Li2CaMgF6 (R3) / vdW-DF / me* 0.62 m_0
Lu3Cu3SeS5 (P31m, No. 157), +1.5% shear deformation between [1-100] and [11-20] / r²SCAN (remark: doubtful) / me* 0.71 m_0
BaSrZr2O6 (Imm2) / AM05 / me* 0.64 m_0
Zn3CrO6 (R3, No. 146) / OFR2 / me* 0.51 m_0
BrI (Cmcm, No. 63), biaxially strained by -3% in the (001) plane, cell otherwise fixed / rev-vdW-DF2 (remark: doubtful: it relaxed to a cell whose proportions differ from the given one's by over 8%) / me* 0.70 m_0
Ca3CdO4 (Pmmm, No. 47) / PBEsol / me* 0.34 m_0
Cd4S2SeTe (I-42m) / PBEsol / me* 0.07 m_0
Al5GaP5As (P1) / r2SCAN+D4+SOC / me* 0.32 m_0